First-principles data

According to r2SCAN+D3(BJ), neutral Cu_i in Sn3TaS8 in P2/m (cell size N_atoms = 24) has a largest host-atom relaxation distance of 0.371 angstrom.
At the DFT-PBEsol level, neutral v_Se in CdBeSe2 in P-4m2 (32-atom cell, chemical potentials of the pure elements) shows a formation enthalpy of 2.48 eV.
At the MACE-MPA-0 (machine-learned potential) level, Cd4Mg3ZnO8 in P1 shows a cell volume per atom of 14.4 Å^3/atom.
At the DFT-HSE06 level, a (100)-oriented Sn2NiMg surface in Cmmm (t_film = 11.5 Å) (remark: doubtful: it includes the strain energy of another functional's geometry) shows an E_surf of 0.82 J/m^2.